Relaxed structures from a DFT study of Cl on O's site next to interstitial H in ZrO2 (P21/c); at a 3-fold site of O

They can include metastable forms, forms that only their symmetry keeps from distorting, and reference structures, such as a clean host or a free molecule. Many lattices were held, and may come from another functional. Learned potentials proposed many of the starting structures, and made any amorphous part.

A supercell with the defect (1 Cl, 1 H, 47 O and 24 Zr atoms, charge -1, net moment 1 μB), relaxed in r2SCAN:
73
Lattice="-6.0151 5.2249 5.2704 -6.0151 -5.2249 5.2704 3.43 0 10.5114" pbc="T T T"
H -2.284 -2.063 2.679
O -3.512 0.846 3.345
Zr -1.787 -0.31 3.699
Zr -4.677 -2.815 4.18
Zr -4.682 2.395 4.158
O -3.108 -1.537 4.66
O -1.111 1.226 5.129
O -0.641 -1.284 5.342
O -5.808 -1.296 5.413
O -5.707 3.916 5.357
O -3.882 -3.519 6.07
O -3.902 1.694 6.051
Zr -2.188 -2.388 6.377
Zr -7.267 2.675 6.371
Zr -2.193 2.814 6.354
Zr -5.077 0.16 6.811
Zr 0.031 0.223 6.779
O -3.399 -0.942 7.185
O -6.669 -3.844 7.793
O -6.609 1.296 7.804
O -1.545 1.331 7.764
O -6.22 -1.344 8.034
O -1.022 -1.346 7.986
O -6.122 3.912 7.992
O -4.343 -4.333 8.701
O 0.753 0.829 8.747
O -9.507 0.897 8.722
O -4.335 0.878 8.727
Zr -7.783 -0.204 9.006
Zr -2.62 -0.239 9.017
Zr 2.518 -0.235 8.992
Zr -5.561 -2.841 9.421
Zr -5.52 2.396 9.426
O -8.943 -1.776 9.669
O -3.838 -1.745 9.729
O -3.824 3.515 9.703
O -7.13 1.279 10.397
O -2.094 1.321 10.383
O -6.648 -1.267 10.647
O -1.508 -1.233 10.618
O -4.832 -3.443 11.375
O -4.832 1.788 11.378
O 0.157 2.026 11.401
Cl 1.21 -0.31 11.495
Zr -3.057 -2.4 11.615
Zr -3.064 2.888 11.631
Zr -11.123 0.218 12.05
Zr -5.968 0.211 12.054
Zr -1.096 0.377 12.056
O -9.385 -0.884 12.326
O -4.204 -0.822 12.304
O -4.211 4.449 12.297
O -2.403 -3.878 13.031
O -7.546 1.344 13.041
O -2.593 1.416 13.137
O -1.877 3.912 13.246
O -7.073 -1.36 13.256
O -1.916 -1.346 13.26
O -5.313 0.732 14.028
Zr -8.633 -0.201 14.251
Zr -3.499 -0.247 14.27
Zr -6.424 -2.812 14.693
Zr -6.36 2.39 14.652
O -4.516 3.242 14.727
O -4.651 -1.813 14.922
O -2.77 -3.942 15.646
O -2.79 1.199 15.711
O -7.99 1.3 15.673
O -7.519 -1.204 15.87
O -5.672 1.81 16.587
Zr -3.979 -2.381 16.895
Zr -6.847 0.247 17.305
O -5.051 -0.748 17.551

A supercell with the defect (1 Cl, 1 H, 47 O and 24 Zr atoms, charge -1, net moment 1 μB), relaxed in HSE06:
73
Lattice="-6.0151 5.2249 5.2704 -6.0151 -5.2249 5.2704 3.43 0 10.5114" pbc="T T T"
H -2.295 -2.056 2.667
O -3.503 0.852 3.345
Zr -1.787 -0.311 3.707
Zr -4.676 -2.823 4.177
Zr -4.679 2.392 4.166
O -3.097 -1.551 4.654
O -1.096 1.223 5.119
O -5.811 -1.295 5.416
O -0.652 -1.29 5.352
O -5.716 3.908 5.363
O -3.893 1.681 6.039
O -3.877 -3.534 6.053
Zr -2.196 -2.393 6.377
Zr -2.197 2.814 6.355
Zr -5.077 0.164 6.816
Zr 0.041 0.219 6.779
O -3.408 -0.954 7.19
O -6.651 -3.836 7.783
O -6.604 1.301 7.802
O -1.526 1.328 7.752
O -6.225 -1.336 8.043
O -1.035 -1.348 7.992
O -6.136 3.919 8.004
O -4.332 -4.319 8.681
O 0.769 0.845 8.729
O -9.502 0.903 8.711
O -4.323 0.893 8.705
Zr -7.786 -0.207 9.009
Zr -2.621 -0.24 9.011
Zr 2.516 -0.246 8.989
Zr -5.553 -2.843 9.421
Zr -5.515 2.392 9.43
O -8.953 -1.762 9.692
O -3.847 -1.727 9.742
O -3.837 3.53 9.725
O -7.117 1.275 10.396
O -2.077 1.322 10.362
O -1.524 -1.236 10.619
O -6.659 -1.274 10.657
O -4.812 -3.472 11.349
O -4.816 1.761 11.353
O 0.185 2.023 11.377
Cl 1.217 -0.305 11.507
Zr -3.057 -2.396 11.611
Zr -3.054 2.872 11.628
Zr -11.123 0.217 12.053
Zr -5.966 0.211 12.056
Zr -1.085 0.389 12.058
O -9.395 -0.901 12.346
O -4.223 -0.849 12.321
O -4.22 4.416 12.32
O -2.392 -3.882 13.022
O -7.538 1.341 13.035
O -2.597 1.41 13.147
O -7.086 -1.359 13.268
O -1.939 -1.351 13.27
O -1.883 3.908 13.253
O -5.3 0.755 14.004
Zr -8.64 -0.207 14.253
Zr -3.497 -0.242 14.262
Zr -6.411 -2.812 14.692
Zr -6.364 2.385 14.657
O -4.534 3.257 14.758
O -4.656 -1.787 14.935
O -2.76 -3.949 15.636
O -2.782 1.201 15.713
O -7.98 1.296 15.667
O -7.529 -1.209 15.879
O -5.665 1.785 16.576
Zr -3.975 -2.373 16.89
Zr -3.844 2.676 16.88
Zr -6.846 0.244 17.311
O -5.059 -0.767 17.576

A supercell with the defect (1 Cl, 1 H, 47 O and 24 Zr atoms, charge -1, net moment 1 μB), relaxed in PBEsol:
73
Lattice="-6.0151 5.2249 5.2704 -6.0151 -5.2249 5.2704 3.43 0 10.5114" pbc="T T T"
H -2.287 -2.066 2.678
O -3.513 0.845 3.339
Zr -1.783 -0.314 3.695
Zr -4.678 -2.821 4.181
Zr -4.684 2.388 4.153
O -3.105 -1.545 4.654
O -1.11 1.23 5.131
O -0.642 -1.28 5.344
O -5.809 -1.294 5.411
O -5.709 3.921 5.358
O -3.902 1.695 6.045
O -3.878 -3.522 6.064
Zr -2.184 -2.38 6.375
Zr -7.259 2.681 6.363
Zr -2.195 2.823 6.354
Zr -5.078 0.17 6.809
Zr 0.023 0.235 6.782
O -3.403 -0.942 7.184
O -6.67 -3.842 7.794
O -6.61 1.294 7.801
O -1.547 1.336 7.767
O -6.225 -1.344 8.031
O -1.027 -1.345 7.99
O -6.122 3.91 7.992
O -4.34 -4.327 8.694
O 0.755 0.838 8.746
O -9.505 0.9 8.717
O -4.328 0.886 8.717
Zr -7.785 -0.21 9.005
Zr -2.618 -0.243 9.015
Zr 2.516 -0.236 8.999
Zr -5.565 -2.846 9.421
Zr -5.524 2.389 9.425
O -8.95 -1.771 9.678
O -3.839 -1.74 9.732
O -3.83 3.521 9.708
O -7.127 1.278 10.396
O -2.095 1.32 10.392
O -6.651 -1.266 10.646
O -1.503 -1.226 10.624
O -4.826 -3.449 11.367
O -4.823 1.782 11.366
O 0.155 2.005 11.399
Cl 1.212 -0.311 11.511
Zr -3.057 -2.396 11.613
Zr -3.072 2.905 11.627
Zr -11.129 0.226 12.051
Zr -5.971 0.218 12.053
Zr -1.099 0.374 12.051
O -9.391 -0.885 12.333
O -4.211 -0.832 12.312
O -4.228 4.443 12.311
O -2.403 -3.874 13.031
O -7.544 1.345 13.041
O -2.579 1.417 13.118
O -1.903 -1.341 13.249
O -1.891 3.914 13.248
O -7.075 -1.356 13.257
O -5.296 0.748 14.011
Zr -8.634 -0.204 14.248
Zr -3.493 -0.258 14.263
Zr -6.431 -2.816 14.697
Zr -6.362 2.38 14.652
O -4.524 3.253 14.747
O -4.665 -1.798 14.939
O -2.776 -3.94 15.651
O -2.788 1.201 15.7
O -7.987 1.303 15.671
O -7.524 -1.203 15.873
O -5.667 1.802 16.585
Zr -3.979 -2.371 16.895
Zr -6.855 0.255 17.307
O -5.07 -0.765 17.567

A supercell with the defect (1 Cl, 1 H, 47 O and 24 Zr atoms, charge -1, net moment 1 μB), relaxed in RPBE:
73
Lattice="-6.0151 5.2249 5.2704 -6.0151 -5.2249 5.2704 3.43 0 10.5114" pbc="T T T"
H -2.281 -2.054 2.678
O -3.517 0.838 3.353
Zr -1.785 -0.318 3.686
Zr -4.68 -2.817 4.181
Zr -4.681 2.392 4.155
O -3.107 -1.543 4.649
O -1.123 1.226 5.134
O -0.63 -1.278 5.333
O -5.801 -1.293 5.41
O -5.699 3.926 5.353
O -3.892 -3.501 6.093
O -3.914 1.713 6.071
Zr -2.183 -2.382 6.376
Zr -7.261 2.683 6.373
Zr -2.187 2.817 6.354
Zr -5.081 0.162 6.811
Zr 0.025 0.229 6.777
O -3.39 -0.922 7.169
O -6.682 -3.847 7.797
O -6.619 1.299 7.81
O -1.561 1.334 7.773
O -6.212 -1.351 8.028
O -1.011 -1.346 7.982
O -6.111 3.903 7.982
O -4.357 -4.355 8.726
O -9.512 0.887 8.74
O 0.741 0.813 8.761
O -4.352 0.853 8.755
Zr -7.78 -0.207 9.006
Zr -2.619 -0.242 9.019
Zr 2.519 -0.232 8.991
Zr -5.565 -2.845 9.423
Zr -5.521 2.392 9.428
O -8.931 -1.791 9.648
O -3.823 -1.769 9.709
O -3.808 3.494 9.679
O -7.143 1.279 10.403
O -2.11 1.318 10.393
O -6.635 -1.259 10.642
O -1.493 -1.229 10.618
O -4.849 -3.414 11.402
O -4.845 1.813 11.401
O 0.144 2.031 11.422
Cl 1.2 -0.31 11.489
Zr -3.056 -2.4 11.616
Zr -3.063 2.898 11.631
Zr -11.123 0.222 12.049
Zr -5.969 0.218 12.054
Zr -1.106 0.372 12.059
O -9.37 -0.864 12.305
O -4.187 -0.795 12.282
O -4.2 4.475 12.271
O -2.412 -3.875 13.037
O -7.554 1.349 13.048
O -2.599 1.423 13.134
O -1.866 3.913 13.242
O -7.06 -1.363 13.251
O -1.895 -1.348 13.251
O -5.322 0.716 14.052
Zr -8.627 -0.202 14.25
Zr -3.497 -0.252 14.27
Zr -6.429 -2.818 14.695
Zr -6.359 2.392 14.653
O -4.507 3.235 14.706
O -4.642 -1.836 14.903
O -2.782 -3.94 15.652
O -2.799 1.198 15.71
O -7.999 1.3 15.678
O -7.507 -1.199 15.866
O -5.684 1.84 16.608
Zr -3.98 -2.383 16.894
Zr -6.846 0.255 17.303
O -5.04 -0.73 17.529
